1. TaNb3C4 (space group P-6m2, no. 187): MACE-MPA-0 (machine-learned potential) B0 307 GPa
2. ReMoO6 (space group P4/mmm, no. 123): PET-MAD-S 1.6 (machine-learned potential) B0 229 GPa